crystal  symmetry  method  result
Y2Mo3Si4  P21/c  r²SCAN  nearest-neighbour Si–Si distance 2.52 Å; nearest-neighbour Mo–Si distance 2.53 Å; nearest-neighbour Y–Si distance 2.81 Å
C14H9Cl3N2  P-1  r2SCAN+rVV10 shifted to the HSE06 gap  index of refraction at 589 nm along a principal axis tilted 18° from b 1.73; refractive index at 589 nm for light polarized at 41° to a 1.91; n(589 nm) at 25° from c 2.04
UGaKCl6  P-31c  r2SCAN+U  principal component of the electric field gradient at the potassium site 0.41 ×10²¹ V/m²; asymmetry parameter η of the K EFG tensor 0.00; K quadrupolar coupling magnitude 0.599 MHz; highest nuclear quadrupole resonance frequency of potassium 0.300 MHz; principal component of the electric field gradient at the gallium site 0.76 ×10²¹ V/m²; asymmetry parameter η of the Ga EFG tensor 0.00
ZnNi3Sc3  Cmcm  r²SCAN  abs. cross section per particle volume (small sphere in water, 400–700 nm) 17 μm²/μm³; abs. cross section per particle volume (small sphere in water, 700–1350 nm) 5.5 μm²/μm³
Sr4PI5  C2/m  r2SCAN+rVV10  average Bader volume of Sr 20.4 Å³; average Bader volume of P 44.4 Å³; average Bader volume of I 54.5 Å³
AuAg3Se2  I4132  r2SCAN shifted to the HSE06 gap  α_dir(589 nm) 22 per μm; ideal PCE at 0.5 μm absorber thickness (direct transitions only) 26.6 %
AgSrO2  P4/mmm  r²SCAN  principal component of the electric field gradient at the oxygen site 15.4 ×10²¹ V/m²; asymmetry parameter η of the O EFG tensor 0.11; O quadrupolar coupling magnitude 9.52 MHz; highest nuclear quadrupole resonance frequency of oxygen 2.85 MHz
Np2SrN4  I41/amd  HSE  calculated bandgap 2.38 eV
OsSr3NaO6  R-3c  r²SCAN  mean Os spin magnetic moment including the spin polarization it induces 2.9 Bohr magnetons
Ba2Au4Sn3Ge  P-4m2  r²SCAN  N(EF) with SOC 0.42 per eV per atom
Ce4NaS5  I4/m  HSE  calculated bandgap 0.00 eV
Zn2RaAs2  I4/mmm  HSE  calculated bandgap 0.46 eV
Ca2MnTiO6  P21/c  r2SCAN+U  effective mass of electrons 0.63 m₀
Au2Pd5Te  I4/mmm  r²SCAN  real part ε1 of the complex permittivity for 633 nm light -7.6; imaginary permittivity ε″ at 633 nm 23
zinc gallium telluride (ZnGa2Te4)  P-42m  r2SCAN+rVV10  effective mass of electrons 0.29 m₀
TaTiMg2N4  P2/m  r²SCAN  λ at the reflectance dip 750 nm; R at the reflectance dip 7 %
SrCrN3  P21/m  r²SCAN  magnetic moment 0.20 μB per atom
AlMn3Ta2  P63/mmc  r²SCAN  elastic constant C11 306 GPa; elastic constant C12 49.6 GPa; elastic constant C13 52.3 GPa; elastic constant C33 315 GPa; elastic constant C44 112 GPa
Nb8KO14  Pbam  r²SCAN  E_form -2.67 eV atom⁻¹
C18H28CoN6O12  P-1  r2SCAN+rVV10 shifted to the HSE06 gap  photon energy at which the direct absorption coefficient reaches 1 μm⁻¹ 3.86 eV; calculated excess of the optical onset over the energy gap 0.09 eV; photon energy at which the direct absorption coefficient reaches 10 μm⁻¹ 5.48 eV; α_dir(589 nm) 0.00 per μm; ideal PCE at 0.5 μm absorber thickness (direct transitions only) 0.1 %
GaNiLa  P21/c  r²SCAN  principal component of the electric field gradient at the lanthanum site 9.29 ×10²¹ V/m²; asymmetry parameter η of the La EFG tensor 0.37; La quadrupolar coupling magnitude 46.3 MHz; highest nuclear quadrupole resonance frequency of lanthanum 9.77 MHz; principal component of the electric field gradient at the nickel site 9.46 ×10²¹ V/m²; asymmetry parameter η of the Ni EFG tensor 0.19
In3ZnIr2Ca2  Cm  r²SCAN  bulk resistivity times mean free path along the axis where the product is largest 45.0 ×10⁻¹⁶ Ω m²
ordered Ba0.25Ca0.75Te  P63/mmc  r2SCAN+rVV10  nearest-neighbour Ca–Te distance 3.19 Å; nearest-neighbour Ba–Te distance 3.45 Å
AuAg5F4  Cm  r²SCAN  mean Bader effective charge QB of Ag 0.55 e; mean Bader effective charge QB of Au 0.18 e; mean Bader effective charge QB of F -0.73 e